Computed values

BaPt2Sn2 (space group P21/m) was studied in r2SCAN, where its per-atom electron population of the occupied Sn(5p) states equals 2.9 and its tin 5p band centre (filled states only, Fermi level at zero) equals -3.12 eV. PdTeSe (space group Pmn21, No. 31) was studied in r2SCAN, where its per-atom electron population of the occupied Se(4p) states equals 4.4 and its selenium 4p band centre (filled states only, Fermi level at zero) equals -4.02 eV. Within r2SCAN+rVV10, Si2H6S (space group Pbcn, No. 60) is found to have a per-atom electron population of the occupied Si(3p) states of 2.4, a barycentre of the filled part of the Si 3p band referenced to the valence band edge Ev of -2.90 eV, a per-atom electron population of the occupied H(1s) states of 1.1, a barycentre of the filled part of the H 1s band referenced to the valence band edge Ev of -3.38 eV, a per-atom electron population of the occupied S(3p) states of 4.6 and a barycentre of the filled part of the S 3p band referenced to the valence band edge Ev of -1.65 eV. Within r2SCAN+rVV10, TiY3K3S8 (space group R-3m, No. 166) is found to have a per-atom electron population of the occupied K(3p) states of 6.0, a barycentre of the filled part of the K 3p band referenced to the valence band edge Ev of -12.88 eV, a per-atom electron population of the occupied Y(4d) states of 1.8, a per-atom electron population of the occupied Ti(3d) states of 2.5, a per-atom electron population of the occupied S(3p) states of 4.9 and a barycentre of the filled part of the S 3p band referenced to the valence band edge Ev of -1.72 eV. Mg2GeBi (space group R3m, No. 160) was studied in r2SCAN+rVV10, where its per-atom electron population of the occupied Ge(4s) states equals 1.7, its germanium 4s band centre (filled states only, Fermi level at zero) equals -8.28 eV, its per-atom electron population of the occupied Ge(4p) states equals 3.8, its germanium 4p band centre (filled states only, Fermi level at zero) equals -2.54 eV, its per-atom electron population of the occupied Bi(6s) states equals 1.9 and its bismuth 6s band centre (filled states only, Fermi level at zero) equals -10.96 eV. Within r2SCAN+rVV10, C15H14INO (space group P21, No. 4) is found to have a per-atom electron population of the occupied C(2p) states of 2.8, a barycentre of the filled part of the C 2p band referenced to the valence band edge Ev of -5.42 eV, a per-atom electron population of the occupied H(1s) states of 0.7, a barycentre of the filled part of the H 1s band referenced to the valence band edge Ev of -5.94 eV, a per-atom electron population of the occupied O(2p) states of 4.2 and a barycentre of the filled part of the O 2p band referenced to the valence band edge Ev of -4.91 eV. BiSn2In8 (space group C2/m, No. 12) was studied in r2SCAN, where its per-atom electron population of the occupied In(5s) states equals 1.3, its indium 5s band centre (filled states only, Fermi level at zero) equals -4.59 eV, its per-atom electron population of the occupied In(5p) states equals 1.7, its indium 5p band centre (filled states only, Fermi level at zero) equals -3.56 eV, its per-atom electron population of the occupied Sn(5s) states equals 1.5 and its tin 5s band centre (filled states only, Fermi level at zero) equals -6.77 eV. FeNi3Al4 (space group P4/mmm) was studied in r2SCAN, where its per-atom electron population of the occupied Fe(3d) states equals 6.9, its iron 3d band centre (filled states only, Fermi level at zero) equals -2.51 eV, its per-atom electron population of the occupied Ni(3d) states equals 9.0, its nickel 3d band centre (filled states only, Fermi level at zero) equals -2.45 eV, its per-atom electron population of the occupied Al(3p) states equals 2.4 and its aluminum 3p band centre (filled states only, Fermi level at zero) equals -4.49 eV.